Calculated properties

- C₂NbV (space group #194): r2SCAN meta-GGA bulk elastic modulus 307 GPa
- N₁₀Sc₉Th (space group #65): r2SCAN meta-GGA bulk elastic modulus 198 GPa
- HKTeZn (space group #11): r2SCAN+rVV10 bulk elastic modulus 16 GPa
- Hf₂N₁₀Ta₆Y (space group #6): DFT (PBEsol) bulk elastic modulus 260 GPa
- Th₂CmO₆ (space group #71): r2SCAN meta-GGA bulk elastic modulus 187 GPa
- CN₂Re₇ (space group #156): r2SCAN meta-GGA bulk elastic modulus 416 GPa
- Al₃Mn₄ (space group #12): r2SCAN meta-GGA bulk elastic modulus 74 GPa
- MgO₆PbTe (space group #150): r2SCAN meta-GGA bulk elastic modulus 130 GPa
- HfTaCuGe3Se (space group P4/nmm): r2SCAN meta-GGA bulk elastic modulus 134 GPa
- Hf11Ti35BeAl (space group Pm): r2SCAN meta-GGA bulk elastic modulus 114 GPa
- Co₂NiSi₆ (space group #164): r2SCAN meta-GGA bulk elastic modulus 192 GPa
- As₆Li₁₈O₂₅ (space group #1): r2SCAN+rVV10 bulk elastic modulus 71 GPa